compound; symmetry; system; theory; remark; result
Zn2TeSe; P-4m2; Zn migration by the vacancy mechanism, charge: 2, path: the easiest; HSE06 on a learned potential's paths; -; diffusion barrier 0.94 eV
La2O3; -; N migration by the interstitial mechanism, hexagonal, charge +3; RPA+ on HSE06's orbitals; this method missed its lab check; activation energy for migration in the (0 0 1) plane 0.49 eV